melt-quenched amorphous S-Ge-As (34 at.% Ge and 23 at.% As, balance S) / r2SCAN+rVV10 (remark: a learned potential made the glass) / density: 3.728 g/cm³ / Young's modulus: 29.5 GPa / mean coordination: 2.89 / mean bond length: 2.351 Å / formation energy: -0.125 eV/atom
melt-quenched amorphous As-S-P-Sb (32 at.% S, 9 at.% P and 9 at.% Sb, balance As) / DFT-r2SCAN (remark: a learned potential made the glass) / static dielectric constant: 15.8
melt-quenched amorphous Se-Ge-Te-Si (26 at.% Ge, 19 at.% Te and 18 at.% Si, balance Se) / r2SCAN+rVV10 (remark: a learned potential made the glass) / density: 4.274 g/cm³ / Young's modulus: 21.7 GPa / mean coordination: 2.88 / mean bond length: 2.471 Å / formation energy: -0.158 eV/atom
melt-quenched amorphous BSiZrON (18.2 at.% B, 10.4 at.% Si, 8.5 at.% Zr, 58.5 at.% O and 4.4 at.% N) / DFT-r2SCAN (remark: a learned potential made the glass) / static dielectric constant: 6.56
melt-quenched amorphous As-S-Ge (40 at.% S and 14 at.% Ge, balance As) / r2SCAN with HSE06's shift (remark: a learned potential made the glass) / refractive index at 1550 nm: 2.779
melt-quenched amorphous As-Se-Ge (31 at.% Se and 28 at.% Ge, balance As) / r2SCAN with HSE06's shift (remark: a learned potential made the glass) / refractive index at 1550 nm: 3.455
melt-quenched amorphous tin indium aluminum oxide (Sn0.68In0.21Al0.11O1.84) / r2SCAN+rVV10 (remark: a learned potential made the glass) / density: 6.421 g/cm³ / Young's modulus: 131 GPa / mean coordination of the cations: 5.70 / mean bond length: 2.062 Å / formation energy: -1.89 eV/atom
melt-quenched amorphous Ge-S-Se (32 at.% S and 21 at.% Se, balance Ge) / r2SCAN+rVV10 (remark: a learned potential made the glass) / density: 3.990 g/cm³ / Young's modulus: 28.2 GPa / mean coordination: 2.92 / mean bond length: 2.394 Å / formation energy: -0.168 eV/atom
amorphous Si78N22 at 2.442 g/cm³ / r2SCAN with HSE06's shift (remark: a learned potential made the glass; this method failed a lab check: refractive index) / refractive index at 633 nm: 3.514
melt-quenched amorphous Se-S-Sn (12 at.% S and 5 at.% Sn, balance Se) / r2SCAN with HSE06's shift (remark: a learned potential made the glass; this method failed a lab check: Tauc gap, between like materials) / calculated Tauc gap: 1.40 eV
melt-quenched amorphous hafnium barium oxide (Hf0.72Ba0.28O1.72) / DFT-r2SCAN (remark: a learned potential made the glass) / static dielectric constant: 17.0
melt-quenched amorphous aluminum zirconium titanium strontium oxide (Al0.59Zr0.17Ti0.16Sr0.08O1.625) / r2SCAN with HSE06's shift (remark: a learned potential made the glass) / calculated Tauc gap: 4.49 eV / refractive index at 633 nm: 1.883
melt-quenched amorphous S-Sb-Ge (33 at.% Sb and 32 at.% Ge, balance S) / r2SCAN with HSE06's shift (remark: a learned potential made the glass; this method failed a lab check: Tauc gap, between like materials) / calculated Tauc gap: 0.531 eV
amorphous Ge24S46Te30 / r2SCAN with HSE06's shift (remark: a learned potential made the glass; this method failed a lab check: Tauc gap, between like materials) / calculated Tauc gap: 1.16 eV
amorphous Hf50Y26Si24 oxide / r2SCAN with HSE06's shift (remark: a learned potential made the glass) / calculated Tauc gap: 5.73 eV / refractive index at 633 nm: 1.933
melt-quenched amorphous ITZO (In:Zn:Sn = 51:29:20) / r2SCAN+rVV10 (remark: a learned potential made the glass) / density: 6.457 g/cm³ / Young's modulus: 107 GPa / mean coordination of the cations: 5.19 / mean bond length: 2.097 Å / formation energy: -1.71 eV/atom
melt-quenched amorphous lanthanum hafnium oxide (La0.72Hf0.28O1.64) / DFT-r2SCAN (remark: a learned potential made the glass) / static dielectric constant: 24.7
melt-quenched amorphous Se-Sn-S (14 at.% Sn and 12 at.% S, balance Se) / r2SCAN with HSE06's shift (remark: a learned potential made the glass) / refractive index at 1550 nm: 2.595
melt-quenched amorphous ITZO (Sn:Zn:In = 49:44:7) / DFT-r2SCAN (remark: a learned potential made the glass) / static dielectric constant: 15.4
melt-quenched amorphous silicon boron germanium oxide (Si0.72B0.23Ge0.05O1.885) / r2SCAN+rVV10 (remark: a learned potential made the glass) / density: 2.267 g/cm³ / Young's modulus: 54.2 GPa / mean coordination of the cations: 3.77 / mean bond length: 1.581 Å / formation energy: -2.82 eV/atom
melt-quenched amorphous hafnium scandium oxide (Hf0.54Sc0.46O1.77) / DFT-r2SCAN (remark: a learned potential made the glass) / static dielectric constant: 19.7
amorphous Ge53Si47 oxide / r2SCAN with HSE06's shift (remark: a learned potential made the glass) / calculated Tauc gap: 5.27 eV / refractive index at 633 nm: 1.563
melt-quenched amorphous silicon boron oxide (Si0.53B0.47O1.765) / DFT-r2SCAN (remark: a learned potential made the glass) / static dielectric constant: 3.53
amorphous Ga42Sn36Zn22 oxide / r2SCAN with HSE06's shift (remark: a learned potential made the glass) / refractive index at 633 nm: 2.008